Calculated properties

Q: What does r2SCAN meta-GGA give for Yb2Pd6In13 [C2/m]?
A: The density of states at the Fermi energy including spin-orbit interaction is 0.58 per eV per atom.